Simulation summary

Within HSE, a hydrogen interstitial in bixbyite yttrium(III) oxide (total magnetic moment 0 μB for q = +1 and 1 μB for q = 0) (remark: one charge is never the lowest (negative U); the host also self-traps holes; such energies were too low in their lab check) is found to have a vertical emission energy for radiative capture of a hole by the defect in charge state 0 of 3.73 eV. Within HISS, Si on La's site in hexagonal La2O3 (P-3m1) (net spin 1 μB at charge 0 and 0 μB at charge -1, in a metastable form at charge 0) (remark: one charge is never the lowest (negative U); such values missed their lab check) is found to have a photon energy of vertical emission on electron capture at charge 0, if radiative of 0.20 eV and a vertical electron photoionization energy of the defect in charge state -1 of 3.10 eV. Within HSE, Mg on Al's site next to a vacancy of Al in wurtzite AlN (P63mc) (net spin 2 μB at charge -2 and 1 μB at charge -3) (remark: the pair isn't bound at some charges; such energies were too low in their lab check) is found to have a photon energy of vertical emission on electron capture at charge -2, if radiative of 1.92 eV, a vertical electron photoionization energy of the defect in charge state -3 of 3.39 eV, a vertical emission energy for radiative capture of a hole by the defect in charge state -3 of 2.20 eV and a vertical photoionisation energy for hole release from charge state -2 of 3.67 eV. Within r²SCAN, N on O's site next to Zn on Ga's site in InGaZnO4 (P2/m) (with its cations ordered, on the O site with 2 Ga + 2 Zn neighbours at a mean 1.99 Å, net spin 2 μB at charge 0 and 1 μB at charge -1, in a metastable form at charge -1) (remark: one charge is never the lowest (negative U); the pair isn't bound at some charges; such energies were too low in their lab check) is found to have a photon energy of vertical emission on electron capture at charge 0, if radiative of 0.57 eV, a vertical electron photoionization energy of the defect in charge state -1 of 1.68 eV, a vertical emission energy for radiative capture of a hole by the defect in charge state -1 of 0.11 eV and a vertical photoionisation energy for hole release from charge state 0 of 1.22 eV.